Computed values

At the HSE06 level, an N vacancy with added H near the interface of SiO2 on the polar faces of GaN (at a depth of 5.9 Å in GaN, measured from interface 2 between its N face (000-1) and SiO2) (remark: one site in one model; this method missed its lab check) shows an isotropic part of the 69Ga hyperfine tensor at the atom with the largest spin, charge state +1 of 867.2 MHz.